According to DFT (r2SCAN), the (100) face of AgCuAl (I4mm) (6.3 Å film) has a mean distance to the nearest neighbour of 2.536 Å, a distance between the film's outermost nuclei of 4.625 Å and a shortest distance between two atoms of 2.440 Å. According to DFT (PBEsol), a (001) film of NiSi (about 8 Å thick, with Pd for the outermost Ni) has a mean distance to the nearest neighbour of 2.280 Å, a height between the outermost atoms of 7.298 Å and a distance from a replaced site to the nearest atom of the rest of the film of 2.404 Å. At the DFT (r2SCAN) level, the (101) face of YScSn (P4/nmm) (7.7 Å film) shows a mean distance to the nearest neighbour of 2.989 Å, a distance between the film's outermost nuclei of 5.926 Å and a shortest distance between two atoms of 2.918 Å. According to HSE06+D3, a free-standing 2D crystal of HfZrS3Te (Pm) (1 layer) has a mean distance to the nearest neighbour of 2.586 Å, a height between the outermost atoms of 3.461 Å, a lattice constant a of 3.730 Å and a lattice constant b of 12.86 Å. At the DFT (PBEsol) level, the (110) face of CrTi2Te4 (C2/m) (10.8 Å film) shows a mean distance to the nearest neighbour of 2.660 Å, a distance between the film's outermost nuclei of 10.11 Å and a shortest distance between two atoms of 2.581 Å. According to DFT (r2SCAN), the (11-20) face of MgScS2 (R-3m) (5.4 Å film) has a mean distance to the nearest neighbour of 2.545 Å, a distance between the film's outermost nuclei of 3.684 Å and a shortest distance between two atoms of 2.480 Å. At the DFT (PBEsol) level, a (100) film of Co3Si (about 8 Å thick, with Rh for the outermost Co) shows a mean distance to the nearest neighbour of 2.413 Å, a height between the outermost atoms of 6.201 Å and a distance from a replaced site to the nearest atom of the rest of the film of 2.436 Å. At the hybrid DFT (HSE06) level, the (100) surface of Ag2InGaSe2Te2 (C2) (15.6 Å film) shows a mean distance to the nearest neighbour of 2.551 Å, a distance between the film's outermost nuclei of 16.66 Å and a shortest distance between two atoms of 2.416 Å. At the DFT (r2SCAN) level, the (110) face of MgScNi (P4/mmm) (9.0 Å film) shows a mean distance to the nearest neighbour of 2.637 Å, a distance between the film's outermost nuclei of 6.959 Å and a shortest distance between two atoms of 2.447 Å. At the DFT (PBEsol) level, a (100) film of Sr2ZnPAs (about 14 Å thick (on the ordered crystal's own axes), with N for the outermost P) shows a mean distance to the nearest neighbour of 2.454 Å, a height between the outermost atoms of 10.81 Å and a distance from a replaced site to the nearest atom of the rest of the film of 1.881 Å. At the DFT (r2SCAN) level, the (11-20) face of AlBiS2 (R-3m) (8.7 Å film) shows a mean distance to the nearest neighbour of 2.426 Å, a distance between the film's outermost nuclei of 7.319 Å and a shortest distance between two atoms of 2.259 Å. According to DFT (r2SCAN), the (110) face of TaSe4 (P4/mcc) (16.7 Å film) has a mean distance to the nearest neighbour of 2.521 Å, a distance between the film's outermost nuclei of 16.50 Å and a shortest distance between two atoms of 2.336 Å. At the DFT (PBEsol) level, a (11-20) film of Mg2Pd3Sb (about 9 Å thick (on the ordered crystal's own axes), with Cd for the outermost Mg) shows a mean distance to the nearest neighbour of 2.687 Å, a height between the outermost atoms of 7.058 Å and a distance from a replaced site to the nearest atom of the rest of the film of 2.750 Å. According to DFT (r2SCAN), the (11-20) surface of HfAuN (R-3m) (10.5 Å film) has a mean distance to the nearest neighbour of 2.313 Å, a distance between the film's outermost nuclei of 8.971 Å and a shortest distance between two atoms of 2.025 Å. According to DFT (r2SCAN), the (100) face of RbKPtTe2 (Imm2) (10.0 Å film) has a mean distance to the nearest neighbour of 2.943 Å, a distance between the film's outermost nuclei of 8.522 Å and a shortest distance between two atoms of 2.524 Å. At the DFT (r2SCAN) level, the (001) face of NbVMo3 (Cmcm) (4.4 Å film) shows a mean distance to the nearest neighbour of 2.500 Å, a distance between the film's outermost nuclei of 2.394 Å and a shortest distance between two atoms of 2.402 Å. At the DFT (r2SCAN) level, the (001) surface of SrAuSn2 (Cmcm) (4.6 Å film) shows a mean distance to the nearest neighbour of 2.841 Å, a distance between the film's outermost nuclei of 2.518 Å and a shortest distance between two atoms of 2.705 Å. At the DFT (PBEsol) level, the (100) surface of NaLi2AgI4 (I-42m) (9.9 Å film) shows a mean distance to the nearest neighbour of 2.730 Å, a distance between the film's outermost nuclei of 9.944 Å and a shortest distance between two atoms of 2.583 Å. According to DFT (r2SCAN), the (10-10) surface of BaPd2Ga (R-3m) (7.6 Å film) has a mean distance to the nearest neighbour of 2.668 Å, a distance between the film's outermost nuclei of 6.205 Å and a shortest distance between two atoms of 2.437 Å. At the DFT (PBEsol) level, a film with its surfaces parallel to the (11-20) planes of BaZnGe (about 9 Å thick, with Ca for the outermost Ba) shows a mean distance to the nearest neighbour of 2.699 Å, a height between the outermost atoms of 6.521 Å and a distance from a replaced site to the nearest atom of the rest of the film of 3.207 Å. According to DFT (r2SCAN), the (100) face of HfTiZnGa (I-4m2) (6.2 Å film) has a mean distance to the nearest neighbour of 2.790 Å, a distance between the film's outermost nuclei of 4.294 Å and a shortest distance between two atoms of 2.769 Å. According to DFT (r2SCAN), the (11-20) face of SrAl2As2 (P63/mmc) (4.0 Å film) has a mean distance to the nearest neighbour of 2.516 Å, a distance between the film's outermost nuclei of 2.239 Å and a shortest distance between two atoms of 2.390 Å. According to DFT (r2SCAN), the (110) surface of Zr3Pd2In (P4/mmm) (8.9 Å film) has a mean distance to the nearest neighbour of 2.820 Å, a distance between the film's outermost nuclei of 7.399 Å and a shortest distance between two atoms of 2.708 Å. According to DFT (r2SCAN), the (100) face of BaNiGa3 (I4mm) (4.4 Å film) has a mean distance to the nearest neighbour of 2.540 Å, a distance between the film's outermost nuclei of 3.104 Å and a shortest distance between two atoms of 2.313 Å. According to DFT (r2SCAN), the (11-20) face of CoCu2Al3 (P3m1) (5.4 Å film) has a mean distance to the nearest neighbour of 2.420 Å, a distance between the film's outermost nuclei of 4.290 Å and a shortest distance between two atoms of 2.379 Å. At the DFT (r2SCAN) level, the (111) face of A15 Cr (6.8 Å film) (remark: doubtful) shows a mean distance to the nearest neighbour of 2.284 Å and a shortest distance between two atoms of 2.234 Å. At the DFT (r2SCAN) level, the (001) surface of Ni3P (Cmcm) (9.9 Å film) shows a mean distance to the nearest neighbour of 2.199 Å, a distance between the film's outermost nuclei of 8.730 Å and a shortest distance between two atoms of 2.155 Å. At the DFT (PBEsol) level, the (100) face of Mg8Pt2Bi3 (Cmmm) (13.4 Å film) shows a mean distance to the nearest neighbour of 2.738 Å, a distance between the film's outermost nuclei of 12.70 Å and a shortest distance between two atoms of 2.598 Å. At the r2SCAN+D3(BJ) level, a free-standing 2D crystal of AgSb2F12 (P-1) (2 layers) shows a mean distance to the nearest neighbour of 1.912 Å, a height between the outermost atoms of 15.87 Å and a mean spacing of the layers of 8.343 Å. At the DFT (PBEsol) level, the (10-10) surface of D019 Fe3Ge (P63/mmc) (8.8 Å film) shows a mean distance to the nearest neighbour of 2.430 Å, a distance between the film's outermost nuclei of 7.284 Å and a shortest distance between two atoms of 2.354 Å. At the DFT (r2SCAN) level, the (001) face of Nb8Pd (Fmmm) (20.6 Å film) shows a mean distance to the nearest neighbour of 2.788 Å, a distance between the film's outermost nuclei of 18.29 Å and a shortest distance between two atoms of 2.731 Å. According to DFT (r2SCAN), the (001) surface of HfAg (P4/nmm) (13.1 Å film) has a mean distance to the nearest neighbour of 2.860 Å, a distance between the film's outermost nuclei of 11.09 Å and a shortest distance between two atoms of 2.838 Å.